Simulation summary

Crystal  System  Theory  Remark  Fraction of the band's vibrational character from the assigned motion [%]
(101)-oriented alpha-cristobalite SiO$_{2}$ with 4.9 Q3 Si-OH surface sites per nm²  band of the rock of CH3 bonded to C (mixed with the rock of CH2 bonded to C and O; the highest in wavenumber of 3 such; 3 modes per cell) at the reacting site after the step O-H* + Hf(OEt)4 → O-Hf(OEt)3* + EtOH, 1.6 nm² cell  r²SCAN+rVV10  the product may have lower forms  38